1. Ru$_{3}$Ta$_{2}$Sc (P4/mmm): DFT-r2SCAN J$_{s}$ 0.034 T, Fermi-level spin polarization 34 %
2. Ru$_{2}$TaSc (P4/mmm): DFT-r2SCAN density of electronic states at ε$_{F}$ 0.19 per eV per atom
3. (C$_{6}$H$_{8}$N$_{4}$)I$_{2}$ (C2/m): DFT-HSE06 calculated energy band gap 3.82 eV
4. NiLaSi (P$\bar{6}$m2): DFT-r2SCAN magnitude of C$_{Q}$(Ni) 13.1 MHz, position of the highest-frequency peak in the nickel NQR spectrum 6.56 MHz, electric field gradient V$_{zz}$ at Si 0.58 ×10²¹ V/m², EFG asymmetry parameter η at the Si site 0.00